DFT results

According to r2SCAN, Y₃CoO (space group P4/mbm, #127) has a density of 5.780 g/cm³, a mean distance to the nearest neighbour of 2.457 Å, a lattice constant a of 6.487 Å, a lattice constant c of 4.665 Å and a mean distance from the Co site to its 8 nearest neighbours of 3.043 Å.

At the PBEsol level, Cu3Pd3C2 (space group R32) shows a density of 9.245 g/cm³, a mean distance to the nearest neighbour of 1.982 Å, a lattice constant a of 5.003 Å, a lattice constant c of 13.27 Å and a mean distance from the Pd site to its 2 nearest neighbours of 2.014 Å.

At the r2SCAN level, Mo3GaC2 (space group P63/mmc) shows a density of 8.539 g/cm³, a mean distance to the nearest neighbour of 2.223 Å, a lattice constant a of 3.069 Å, a lattice constant c of 18.20 Å and a mean distance from the Mo site to its first shell of neighbours of 2.142 Å.

At the HSE06 level, ordered Sn₀.₂₅Si₀.₇₅O₂ (space group C2, #5) shows a density of 2.763 g/cm³, a mean distance to the nearest neighbour of 1.639 Å, a lattice constant a of 7.278 Å, a lattice constant b of 7.463 Å, a lattice constant c of 7.324 Å and a β of the conventional cell of 90.17 °.

According to PBEsol, Fe₄Pt₃Ni (space group Pmmm, #47) has a density of 14.08 g/cm³, a mean distance to the nearest neighbour of 2.581 Å, a lattice constant a of 3.705 Å, a lattice constant b of 3.726 Å, a lattice constant c of 7.410 Å and a mean distance from the Pt site to its first shell of neighbours of 2.742 Å.

At the r2SCAN level, GaAl₆Sb₄As₃ (space group R3m, #160) shows a density of 4.220 g/cm³, a mean distance to the nearest neighbour of 2.542 Å, a lattice constant a of 4.215 Å, a lattice constant c of 72.37 Å and a mean distance from the Sb site to its 4 nearest neighbours of 2.630 Å.

According to PBEsol, Mn₂Co₃Ga (space group Cmmm, #65) has a density of 8.840 g/cm³, a mean distance to the nearest neighbour of 2.422 Å, a lattice constant a of 3.946 Å, a lattice constant b of 11.86 Å, a lattice constant c of 2.861 Å and a mean distance from the Ga site to its 14 nearest neighbours of 2.607 Å.

According to r2SCAN, Ru₆CoRh (space group Pm3̄, #200) has a density of 11.67 g/cm³, a mean distance to the nearest neighbour of 2.437 Å, a lattice constant a of 4.781 Å and a mean distance from the Rh site to its 12 nearest neighbours of 2.680 Å.

According to HSE06, Rb₂CuRhF₆ (space group Fm3̄m, #225) has a density of 4.964 g/cm³, a mean distance to the nearest neighbour of 2.220 Å, a lattice constant a of 8.453 Å and a mean distance from the Cu site to its 6 nearest neighbours of 2.228 Å.

At the PBEsol level, Cr4Mn2CAs (space group P-3m1) shows a density of 7.620 g/cm³, a mean distance to the nearest neighbour of 2.191 Å, a lattice constant a of 2.728 Å, a lattice constant c of 13.69 Å and a mean distance from the Mn site to its 12 nearest neighbours of 2.584 Å.

According to r2SCAN, TiNbNi2Cu2 (space group P-3m1) has a density of 8.269 g/cm³, a mean distance to the nearest neighbour of 2.466 Å, a lattice constant a of 4.165 Å, a lattice constant c of 5.149 Å and a mean distance from the Cu site to its 11 nearest neighbours of 2.614 Å.

According to r2SCAN, Ti₂MoCN₂ (space group I4mm, #107) (at 8 GPa) has a density of 6.655 g/cm³, a mean distance to the nearest neighbour of 2.076 Å and a mean distance from the Mo site to its 6 nearest neighbours of 2.141 Å.

At the HSE06 level, Rb₃SeO₄F (space group I4/mcm, #140) shows a density of 3.885 g/cm³, a mean distance to the nearest neighbour of 2.183 Å, a lattice constant a of 7.761 Å, a lattice constant c of 11.87 Å and a mean distance from the Rb site to its first shell of neighbours of 3.030 Å.

At the r2SCAN level, Mg₂Be₂S₃Te (space group Pmmm, #47) shows a density of 3.499 g/cm³, a mean distance to the nearest neighbour of 2.458 Å, a lattice constant a of 3.517 Å, a lattice constant b of 5.474 Å, a lattice constant c of 7.158 Å and a mean distance from the Be site to its 6 nearest neighbours of 2.592 Å.

According to PBEsol, Ce₂FeRuSi₂ (space group P4̄m2, #115) has a density of 7.410 g/cm³, a mean distance to the nearest neighbour of 2.570 Å, a lattice constant a of 4.085 Å, a lattice constant c of 6.625 Å and a mean distance from the Fe site to its 4 nearest neighbours of 2.388 Å.

According to r2SCAN, Sc5Pt4Sn (space group P4/mmm) (+0.8% uniaxial strain along [100]) has a density of 9.875 g/cm³, a mean distance to the nearest neighbour of 2.876 Å and a longest distance from Sc to its first shell of neighbours of 3.296 Å.

According to HSE06, Cu₂B₂S₃Se (space group C2, #5) (42% unlike-species pairs, C2 ordering) has a density of 4.546 g/cm³, a mean distance to the nearest neighbour of 2.040 Å, a lattice constant a of 7.214 Å, a lattice constant b of 9.087 Å, a lattice constant c of 7.219 Å and a β of the conventional cell of 91.14 °.

At the r2SCAN level, Y₃Ni₄Si₄ (space group Immm, #71) shows a density of 5.833 g/cm³, a mean distance to the nearest neighbour of 2.547 Å, a lattice constant a of 4.020 Å, a lattice constant b of 6.557 Å, a lattice constant c of 13.26 Å and a mean distance from the Si site to its first shell of neighbours of 2.628 Å.

At the r2SCAN level, Cu₂Ag₃Sn (space group Cmmm, #65) shows a density of 9.648 g/cm³, a mean distance to the nearest neighbour of 2.750 Å, a lattice constant a of 4.169 Å, a lattice constant b of 11.17 Å, a lattice constant c of 4.210 Å and a mean distance from the Ag site to its 12 nearest neighbours of 2.856 Å.

At the r2SCAN level, Cu₂Al₉ (space group P2₁/c, #14) shows a density of 3.615 g/cm³, a mean distance to the nearest neighbour of 2.489 Å, a lattice constant a of 6.159 Å, a lattice constant b of 6.269 Å, a lattice constant c of 8.887 Å and a β of the conventional cell of 97.86 °.

At the PBEsol level, CO2 (space group P6322) shows a density of 2.781 g/cm³, a mean distance to the nearest neighbour of 1.380 Å, a lattice constant a of 4.081 Å, a lattice constant c of 7.289 Å and a mean distance from the C site to its 4 nearest neighbours of 1.388 Å. As measured, CO2 (solid, Pa-3) has a density of 1522 kg/m³ (213 K).

According to r2SCAN, LuNi3Si2 (space group P6/mmm) has a density of 8.442 g/cm³, a mean distance to the nearest neighbour of 2.419 Å, a lattice constant a of 5.079 Å, a lattice constant c of 3.586 Å and a mean distance from the Lu site to its 18 nearest neighbours of 3.050 Å.

At the r2SCAN level, K₇CuO₄ (space group Imm2, #44) shows a density of 2.438 g/cm³, a mean distance to the nearest neighbour of 2.366 Å, a lattice constant a of 7.893 Å, a lattice constant b of 8.752 Å, a lattice constant c of 7.913 Å and a mean distance from the Cu site to its 3 nearest neighbours of 2.053 Å.

According to PBEsol, Fe₂Ni₃Pd₄ (space group C2/m, #12) has a density of 10.41 g/cm³, a mean distance to the nearest neighbour of 2.539 Å, a lattice constant a of 8.166 Å, a lattice constant b of 3.741 Å, a lattice constant c of 7.781 Å and a β of the conventional cell of 106.8 °.